DFT results

r2SCAN+SOC run on Y2Sb (space group P4/nmm), (100) surface, 11.0 Å film finished: density of states within about 0.2 eV of the Fermi level = 1.049 states/eV per atom